formula  symmetry  system  method  remark  surface energy per unit area [J m⁻²]
zinc-blende AlN(110)  -  d_slab = 7.7 Å  PBEsol  -  2.45
CoPt2Cu(110)  Pmmm  d_slab = 4.3 Å  SevenNet-l3i5 (machine-learned potential)  -  1.71
vacancy-ordered double perovskite Cs2TeCl6(111)  -  d_slab = 12.1 Å  SevenNet-l3i5 (machine-learned potential)  -  0.03
Ge5SiC2  P3m1  (11-20) surface, 7.2 Å film  PBE  doubtful: it includes the strain energy of another functional's geometry  0.54
FeNiB2(010)  Pmn21  d_slab = 15.3 Å  PBE  doubtful: it includes the strain energy of another functional's geometry  2.44
2H-CuGaO2(10-10)  P63/mmc  d_slab = 12.7 Å  PBEsol  doubtful: it includes the strain energy of another functional's geometry  0.88
In6P3Sb2As  Cm  (010) surface, 19.5 Å film  SevenNet-0 (machine-learned potential)  -  0.31
WSiC2(11-20)  R3m  d_slab = 6.2 Å  PET-OMAD-S (machine-learned potential)  -  2.26
CsCd4As3(11-20)  R-3m  d_slab = 4.5 Å  PBEsol  -  0.37
V2MnFe(110)  P4/mmm  d_slab = 4.0 Å  PET-OMat-S (machine-learned potential)  -  2.67
CoNi2Si6  I4/mmm  (100) surface, 7.6 Å film  PET-OMat-S (machine-learned potential)  -  1.38
Y2TeO6  R-3  (10-11) surface, 4.9 Å film  PBEsol  -  0.76
NiSi(010)  Pmmn  d_slab = 9.8 Å  PET-OMat-S (machine-learned potential)  -  1.66
NbW2Mo2(010)  Fmm2  d_slab = 9.0 Å  AM05  doubtful: it includes the strain energy of another functional's geometry  3.32
IrCoSi2  P21  (100) surface, 4.6 Å film  PBEsol  -  1.79
SnGeO4(100)  P-421m  d_slab = 9.3 Å  MS2  doubtful: it includes the strain energy of another functional's geometry  1.21
K5Sr2Bi3(100)  I4/mmm  d_slab = 11.5 Å  vdW-DF  -  0.42
LaIrSi3(100)  I4mm  d_slab = 8.6 Å  r2SCAN  doubtful: it includes the strain energy of another functional's geometry  1.32
MnAu2  I4/mmm  (001) surface, 12.9 Å film  SevenNet-l3i5 (machine-learned potential)  -  1.08
TiTaCN  R3m  (11-20) surface, 7.7 Å film  r2SCAN  doubtful: it includes the strain energy of another functional's geometry  3.20
IrCo2Ag(110)  Pmmm  d_slab = 6.4 Å  PBEsol  -  1.92
Sn2Si3C2Ge3(11-20)  R3m  d_slab = 7.5 Å  PET-MAD-S 1.6 (machine-learned potential)  -  0.67
ZrTiSi2  P21/m  (100) surface, 15.4 Å film  PBEsol  -  2.03
α-GeTe(11-20)  -  d_slab = 10.4 Å  SCAN  doubtful: it includes the strain energy of another functional's geometry  0.37